Simulation summary

r²SCAN gives Bi substituting for Sb (5-fold site) in La2Pd4AgSb3 (C222) (site fraction 1/9) a ΔE_sub of 0.7 eV.
r²SCAN gives the (11-20) surface of CaAlSiH (P3m1) (8.2 Å film) a computed bandgap of 0.8 eV.
r²SCAN predicts that Cs2PdTe2 (Pbam) has a bulk modulus of 22 GPa.
PBEsol predicts that As substituting for Ge (site 3 of 5) in ordered Sn0.375Ge0.3125Si0.3125 (P3m1) (site fraction 1/15) has a ΔE_sub of 0.2 eV.
r²SCAN gives As substituting for S in Mg2CuGaS4 (I-42m) (site fraction 1/16) a M_tot per cell of 1 Bohr magnetons and a largest local magnetic moment (spin contribution) of 0.238 Bohr magnetons.
optB86b-vdW predicts that TiTe5 (Cmcm) has a computed bandgap of 0.0 eV.
HISS+SOC gives the (101) surface of BaRh2B2 (I4/mmm) (3.7 Å film) (remark: doubtful: it includes the strain energy of another functional's geometry) a γ_surf of 1.5 J/m².
PET-OMat-S (machine-learned potential) predicts that Ti5VSn2O2 (Amm2) (remark: doubtful: it relaxed to a cell whose proportions differ from the given one's by over 8%) has a V/N of 15 Å^3/atom.
AM05 gives Cu4ZnCdGe2Se8 (Amm2) a mixing enthalpy with respect to Fmm2 Cu2ZnGeSe4 and Fmm2 Cu2CdGeSe4 of 3.189 meV/atom.
optB88-vdW predicts that the (101) surface of Nb4GaGe (P4/mcc) (4.0 Å film) (remark: doubtful: it includes the strain energy of another functional's geometry) has a γ_surf of 1.9 J/m².
rev-vdW-DF2 gives TiNbSi4 (F222) (remark: doubtful: it includes the strain energy of another functional's geometry) a heat of formation of -0.5 eV/atom.
LDA gives a (101) slab of TiPd3Zn2 (P4/mmm) (11.0 Å slab) (remark: doubtful: it includes the strain energy of another functional's geometry) a γ_surf of 2.1 J/m².